{"formula": "rutile tin dioxide", "sg": "P42/mnm, No. 136", "case": "complex of a Sb dopant on a Sn site and a Zn dopant on a Sn site, spin-1/2 center with charge 0, near-Cs symmetry", "xc": "r2SCAN on HSE06 geometries", "net spin magnetization summed over all O sites [electrons]": 1.02, "net spin magnetization summed over all Sb sites [electrons]": 0.00, "net spin magnetization summed over all Sn sites [electrons]": -0.02, "net spin magnetization summed over all Zn sites [electrons]": 0.00}
{"formula": "otherwise H-covered Si(111)", "case": "band of the Si-H stretch of SiH bonded to three Si (2 modes per cell) beside the reacting site before the step SiHCl3(g) → SiHCl2* + Cl* (at two neighbouring top atoms (bare Si and bare Si)), 1.2 nm² cell", "xc": "rev-vdW-DF2", "average length of the stretching bonds [Å]": 1.508}
{"formula": "magnesium oxide (MgO)", "case": "complex of a Ti dopant on a Mg site and a Mg monovacancy, charge +2, spin 1, about C2v symmetry, nucleus: O with 6 Mg at 2.08 to 2.14 Å, 2.94 Å from the atom with the most spin, mean of 2 alike", "xc": "HSE06", "remark": "HSE06, which gave the structure, may spread the hole too far", "isotropic part of the ¹⁷O hyperfine tensor [MHz]": -1.07, "anisotropic ¹⁷O hyperfine coupling constant b (A∥ = a + 2b) [MHz]": -2.72, "eQV_zz/h at the ¹⁷O nucleus [MHz]": -0.78, "asymmetry parameter of the electric-field-gradient (EFG) tensor": 0.51, "∫(ρ↑ − ρ↓) dV over the atom's Voronoi cell [electrons]": 0.030, "net s-electron spin within the atom's projector augmented-wave sphere [electrons]": 0.001}
{"formula": "(10-10) surface of α-quartz SiO2 bearing 7.6 vicinal silanols per nm²", "case": "band of the Si-O stretch of OH bonded to Si (mixed with the motion of the slab's own bonds; the 3rd highest in wavenumber of 3 such; one mode per cell) at the reacting site after the step O-H* + HfCl4 → O-HfCl3* + HCl, 1.3 nm² per periodic cell", "xc": "PBEsol", "remark": "not checked against measurements; the product may have lower forms; rough, from few k-points", "IR intensity per cell summed over both in-plane directions [km/mol]": 310}
{"formula": "tungsten disulfide (WS2)", "case": "PKA on the S sublattice, polytype 2H, knock-on atom with 3 bonds to W, 150-atom box at 0 K, r2SCAN+rVV10 cell parameters, knock-on direction roughly 3° from [10-10] and 65° away from heading toward a bonded neighbor, W atom 3.7 Å ahead lying 1.4 Å off the launch axis, initial kinetic energy 24.8 eV, one simulation", "xc": "RPBE on r2SCAN geometries", "remark": "not checked against measurements", "stored defect energy after relaxation [eV]": 6.44}
{"formula": "(0001)-oriented AlN with three-quarters of a monolayer of fluorine atoms, referenced to the topmost aluminum layer", "case": "surface Al atom (bonded to 3 N and F; 1.8 Å below the adsorbate-free surface's top heavy atom) beside intact adsorbed H2O, coverage 1.00 × 10¹⁴ cm⁻²", "xc": "HSE06 ΔSCF on r2SCAN+rVV10 geometries", "remark": "its lab check passed, but had no case like this; the slab has an unscreened polarization field; the slab's own field lowers the top's lines by roughly 0.55 eV against the substrate's; a bond of the surface opens", "Al 2p3/2 binding energy shift relative to the substrate peak [eV]": 1.04}
{"formula": "monoclinic zirconia", "case": "complex of a Mg dopant on a Zr site and a Mg dopant on a Zr site, lowest-energy structure taken separately for each charge", "xc": "DD-r2SCAN", "remark": "not checked against measurements", "P_min (q = -2, E_F at VBM), lowest principal value of the elastic dipole tensor P_ij (P > 0 for expansion) [eV]": -9.2, "intermediate principal value of the force dipole tensor (elastic dipole, positive for dilation of the crystal) in the -2 charge state, E_F at the valence band top [eV]": -2.5, "maximum principal elastic dipole, charge -2, E_F − E_VBM = 0 (positive for expansion) [eV]": 7.5}
{"formula": "gallium nitride (GaN)", "case": "complex of a B dopant on a Ga site and a Cd dopant on a Ga site, charge 0, spin 1/2, about C1 symmetry, nucleus: N with 1 B at 1.65 Å and 3 Ga at 2.00 to 2.01 Å, 2.51 Å from the atom with the most spin", "xc": "HSE06", "smallest-magnitude principal value of the ¹⁴N hyperfine tensor [MHz]": 8.42, "intermediate-magnitude principal value of the ¹⁴N hyperfine tensor [MHz]": 8.44, "largest-magnitude principal component of the nitrogen-14 hyperfine interaction [MHz]": 22.1, "core contribution to A_iso(¹⁴N) [MHz]": -4.46}
{"formula": "Al diffusion along the coincidence interface of Rh(111) with Al-terminated α-Al2O3(0001)", "case": "matched at 3:1 surface cells, rotated by 30°, Al2O3 strained by -2.2% and -2.2%", "xc": "PBEsol", "remark": "the same calculation in r2SCAN missed its lab check; an idealized interface; the cell's two interfaces act on each other across the thin layer", "activation energy for diffusion along [-101] (including any defect formation energy) [eV]": 2.05, "activation energy for diffusion along [1-21] (including any defect formation energy) [eV]": 2.05, "activation energy difference relative to bulk diffusion, along the easiest direction [eV]": -1.76, "Q_gb,min − Q_bulk + E_seg [eV]": -2.12}
{"formula": "gaseous As(CF3)", "case": "name: (trifluoromethyl)arsenic", "xc": "binary-encounter-Bethe (BEB) theory on G0W0 levels//ωB97X-D3(BJ)", "remark": "not checked against measurements", "12 eV total electron ionisation (EI) cross-section [Å²]": 0.340, "15 eV total electron ionisation (EI) cross-section [Å²]": 1.03, "20 eV total electron ionisation (EI) cross-section [Å²]": 2.40, "30 eV total electron ionisation (EI) cross-section [Å²]": 5.00, "50 eV total electron ionisation (EI) cross-section [Å²]": 7.46, "70 eV total electron ionisation (EI) cross-section [Å²]": 8.30}
{"formula": "amorphous phase of InGaZnO4 (270 K/ps quench)", "case": "O atom (bonded to 3 In and 1 Zn; 2.56 Å from the defect) at an O vacancy with one H 3.6 Å away (charge -1; as H on metal; the missing O was bonded to 2 In and 1 Ga; the metals nearest to the vacant site are Zn at 1.5 Å, In at 1.9 Å, Zn at 2.1 Å, Zn at 2.6 Å and Ga at 3.0 Å)", "xc": "HSE06 on r2SCAN geometries", "remark": "such values missed their lab check; a learned potential made the glass; metals trap two of the electrons, and in HSE06 such forms are almost never as stable as charge +1; includes a lasting rearrangement of the glass", "¹⁷O NMR quadrupolar coupling parameter C_Q [MHz]": 1.49}
{"formula": "reactant complex of the gas-phase abstraction Cu(P(CH3)3)Cp + H → Cu(P(CH2)(CH3)2)Cp + H2", "case": "spin doublet", "xc": "ωB97X-D3(BJ)", "S − S(separated reactants) at 298 K and 1 bar [J/(mol K)]": -90.5, "length of the extra copper-hydrogen bond connecting the two reaction partners [Å]": 1.56, "Mayer bond order of the extra copper–hydrogen bond connecting the two reactant fragments": 0.87, "sum of Hirshfeld charges on the atoms of the first reactant [e]": 0.22, "summed atomic spin populations Σρ_spin of the reactant 1 fragment": 0.80}
{"formula": "Ag/RuAl(110) (single adatom, bare surface)", "xc": "r2SCAN+rVV10", "remark": "this method missed its lab check on metal adatoms; the program warned about an electronic state; the slab's magnetism may be an artefact", "adsorption energy relative to the free atom (negative = bound) [eV]": -2.777}
{"formula": "Mo-site S substitution at the coincidence interface joining tetragonal MoSi2(110) to TiN(001)", "case": "1.06 nm² of interface per solute atom, surface cell ratio 6:12, relative rotation 1.7°, residual TiN strain 2.7% / -3.8%", "xc": "PBEsol", "remark": "the same calculation in r2SCAN missed its lab check; an idealized interface, with no sites tried inside the TiN", "ΔW_sep per solute atom (Rice-Wang), solute on the TiN fracture surface, negative for embrittlement [eV]": -0.46}
{"formula": "Si–H bond cleavage in SiH(OH)2-H by HF in aqueous solution", "case": "microsolvated by 3 extra waters, 1 mol/L etchant, associative route", "xc": "DLPNO-CCSD(T)/CBS//B3LYP-D4 plus ωB97M-V/SMD solvation", "remark": "this method missed its lab check; the change with temperature is unreliable", "lg(k/s⁻¹) per bond from Eyring theory at 80 °C and c(etchant) = 1 mol/L": 0.7}
{"formula": "oxygen vacancy near the interface of nitridation-treated SiO2 on the polar surfaces of 4H-SiC", "case": "0.4 Å into the amorphous SiO2 from interface 1, the Si face, (0001), of 4H-SiC against nitrided SiO2, total charge 0, reaction: Si-Si + NH3 → Si-NH2 + H-Si", "xc": "r2SCAN", "remark": "one path at one site in one model; an end point may not be fully relaxed; may include a change elsewhere in the stack; the path dips below its start; only H's modes are counted, with one too many at the saddle; not checked against measurements", "zero-point energy contribution to the forward reaction barrier for hydrogen (¹H) [eV]": -0.083, "zero-point correction to the forward migration or reaction barrier for ²H [eV]": -0.059, "zero-point energy correction to the reverse barrier for hydrogen [eV]": 0.011, "zero-point energy correction to the reverse barrier for deuterium [eV]": 0.008, "zero-point energy correction to the reaction energy, with hydrogen [eV]": -0.094, "difference in zero-point energy between products and reactants, with deuterium [eV]": -0.066}
{"formula": "gaseous Ga2(C5H9O2)2(C4H9)4 in the saturated vapor over solid Ga2(C5H9O2)2(C4H9)4 (C5H9O2 has SMILES [O-]CC1CCCO1, C4H9 has SMILES [CH2-]C(C)C)", "case": "molecular crystal, space group P-1, 1 formula unit per primitive cell, hypothetical packing copied from the Al analogue", "xc": "rev-vdW-DF2", "remark": "this method missed its lab check on differences between like compounds; melting and decomposition are ignored; this method overstates metal-organics' vapor pressures, on average over tenfold; this functional's sublimation energies depend on the pseudopotentials", "equilibrium mole fraction at the temperature corresponding to a vapor pressure of 1 mmHg": 0.93}
{"formula": "pristine Ni(111)", "case": "adsorbed product of the step MoCl5 → MoCl4* + Cl*, coverage 1.20 × 10¹⁴ cm⁻²", "xc": "r2SCAN on r2SCAN+rVV10 geometries", "remark": "the product may have lower forms", "work function with the adsorbate present [eV]": 4.97}
{"formula": "alpha-alumina", "case": "Ni dopant on an Al site, charge -2, spin 1/2, about C1 symmetry, nucleus: Al with 6 O at 1.81 to 2.07 Å, 2.76 Å from the atom with the most spin", "xc": "r2SCAN on HSE06 geometries", "remark": "the isotropic part lacks core polarization", "isotropic ²⁷Al HFCC [MHz]": -2.16, "²⁷Al anisotropic hyperfine constant b (A∥ = a + 2b) [MHz]": 0.93}
{"formula": "zinc-blende GaAs", "sg": "F-43m", "case": "Ga on As's site next to Zn on Ga's site, charge -1, atom: Ga with 3 Ga at 2.38 Å and 1 Zn at 3.07 Å, part of the defect", "xc": "r2SCAN ΔSCF", "remark": "such values missed their lab check, which had only other elements; one k-point can split like atoms by about 0.3 eV", "initial-state contribution to the Ga 2p core-level shift relative to the perfect crystal [eV]": -0.78}
{"formula": "aqueous reaction H2O + H16GeOSi9 (SMILES [OH][Ge]12[SiH2][SiH]3[SiH2][SiH]([SiH2][SiH]([SiH2]3)[SiH2]1)[SiH2]2) → H18GeO2Si9 (SMILES [OH][Ge]1([OH])[SiH2][SiH]2[SiH2][SiH]([SiH3])[SiH2][SiH]([SiH2]2)[SiH2]1)", "case": "1 molar in pure water, molecules treated as undissociated, explicit solvent omitted", "xc": "r2SCAN-D4/SMD//B3LYP-D4", "remark": "checked against only a few measurements", "Gibbs free energy of reaction at 25 °C [kJ mol⁻¹]": 14.4}
{"formula": "(Sr, Ti) co-doped layered hexagonal GaN with 4.17% Sr and 4.17% Ti on the cation sites, layers held flat", "case": "stress-free, Ga44Sr2Ti2N48 SQS supercell, one configuration", "xc": "PBEsol", "remark": "the same calculation in HSE06 missed its lab check", "computed band gap (counting any defect levels) [eV]": 1.4}
{"formula": "4H-silicon carbide", "case": "complex of a N dopant on a C site and an O dopant on a C site, hk configuration on the C sublattice, M = 1 μB (q = 0) and 0 μB (q = -1), metastable geometry in the -1 charge state", "xc": "HISS", "remark": "one charge is never the lowest (negative U)", "offset ΔQ of the potential energy curve minima for charge states 0 and -1 [amu^½ Å]": 2.42, "largest shift in atomic position between the relaxed 0 and -1 charge states [Å]": 0.28}
{"formula": "an O vacancy with added H and F near the interface of orthorhombic Hf0.5Zr0.5O2(100) on amorphous SiO2", "case": "0.3 Å into the orthorhombic Hf0.5Zr0.5O2 from interface 1", "xc": "HISS", "remark": "one site in one model; not checked against measurements", "energy released on binding free H and F atoms, with the system held at charge +2 throughout [eV]": 7.28, "energy released on binding free H and F atoms, with the system held at charge +1 throughout [eV]": 7.13, "energy released on binding free H and F atoms, with the system held at charge 0 throughout [eV]": 7.93, "energy released on binding free H and F atoms, with the system held at charge -1 throughout [eV]": 7.79, "energy released on binding free H and F atoms, with the system held at charge -2 throughout [eV]": 7.73, "binding energy (positive if bound) relative to a free H atom and a free F atom (Fermi level at the VBM of orthorhombic Hf0.5Zr0.5O2) [eV]": 7.28}
{"formula": "Sn substituting for Si at the coincidence interface of Si-terminated CoSi2(111) with Ru(0001)", "case": "one solute atom per 0.86 nm², matched at 7:13 surface cells, rotated by 5.2°, Ru strained by 2% and 2%", "xc": "r2SCAN", "remark": "not checked against measurements; an idealized interface, with no sites tried inside the Ru; the conductor would break within itself first", "free-surface segregation energy from a substitutional site in bulk CoSi2 (negative if bound), solute on the CoSi2 fracture surface [eV]": -1.85}
{"formula": "rutile (titanium dioxide)", "case": "complex of a Mg dopant on a Ti site and a Mg dopant on a Ti site, charge -1, spin 1/2, about C1 symmetry, nucleus: Mg with 6 O at 1.98 to 2.25 Å, part of the defect, 2.96 Å from the atom with the most spin", "xc": "r2SCAN on HSE06 geometries", "remark": "this charge is never the stable one; the isotropic part lacks core polarization", "isotropic part of the ²⁵Mg hyperfine tensor [MHz]": -0.53, "axial component b of the ²⁵Mg hyperfine tensor (A_∥ = A_iso + 2b) [MHz]": -0.51}
{"formula": "polar orthorhombic (Pca21) ZrO2 with Mg on 6.25% of the cation sites and Mo on 6.25% of the cation sites", "case": "unstressed, one Zr28Mg2Mo2O64 SQS, uniform polarization inversion, SA-type oxygen displacement across the cation planes, Pbcm structure on the path", "xc": "LDA", "remark": "the same calculation in r2SCAN+rVV10 missed its lab check; real films switch at far lower fields", "intrinsic coercive field from the maximum slope of the switching path, forward [MV/cm]": 13.9, "intrinsic switching field from the maximum slope of the energy path, backward [MV/cm]": 12.9}
{"formula": "aqueous conversion of [RuO2(C6H6O7)(H2O)] (trigonal bipyramidal, triplet, ligand bound by 1 alcohol O and 1 carboxyl O, protonated at carboxyl O ×2) to [RuO(C6H6O7)(OH)2] (square pyramidal, singlet, ligand bound by 1 alcohol O and 1 carboxyl O, protonated at carboxyl O ×2)", "case": "balanced by liquid water; ligand, in any protonation state: citrate", "xc": "ωB97M-V/SMD//B3LYP-D4 with no outer waters", "remark": "not checked against measurements", "standard Gibbs energy change at 25 °C [kJ mol⁻¹]": -18.1}
{"formula": "rhombohedral lanthanum aluminate", "case": "complex of a Sr dopant on a La site and the H interstitial, lowest-energy structure taken separately for each charge", "xc": "HSE06", "remark": "not checked against measurements", "charge-state transition level (+/0) referenced to the VBM [eV]": 0.14}
{"formula": "MoS2", "case": "recoiling S atom, 2H polytype, bonded to 3 Mo, 150-atom cell at 0 K, at r2SCAN+rVV10's lattice, kicked along [-0.18 -0.82 1 0.12], 50° from pointing at a bonded neighbour, on a line that passes 0.8 Å from the Mo atom 3.9 Å ahead, one trajectory after a recoil of 24.8 eV", "xc": "r2SCAN molecular dynamics", "time at which the potential energy reaches its maximum [fs]": 85.2, "PKA displacement at the potential energy maximum [Å]": 3.79, "shortest Mo-Mo interatomic distance in the supercell during the trajectory [Å]": 2.68, "minimum Mo–S distance reached in the cell [Å]": 1.85, "shortest S-S interatomic distance in the supercell during the trajectory [Å]": 1.67}
{"formula": "a shorted capacitor of tetragonal (P42/nmc) Hf0.5Zr0.5O2 (100) between O-ended RuO2(100) electrodes", "case": "8 cation planes thick, ordered alloy, clamped to the polar phase's lattice, pseudocubic indices, fourfold axis in the plane along the polar phase's long axis, rutile RuO2 strained to fit the film, abrupt single-domain model", "xc": "PBEsol on r2SCAN+rVV10 geometries", "remark": "not checked against measurements; an electrode reconstructed; an energy is sensitive to spin; the reference film became distorted at an interface", "total energy referenced to the corresponding polar-phase capacitor [meV per formula unit]": -8, "interface and electrostatic-field part of the energy difference from the polar capacitor [J m-2]": -0.66}
{"formula": "V_O near the GeO2/Ge(001) interface", "case": "z = 0.4 Å into a-GeO2 (z = 0 at interface 1), bonding neighbors: 2 Ge", "xc": "HSE06", "remark": "one site in one model; not converged with the cell's size; this method missed its lab check", "spacing of the (q/q−1) and (q+1/q) charge transition levels, U_eff = ε(q/q−1) − ε(q+1/q), at q = +1 [eV]": -0.25}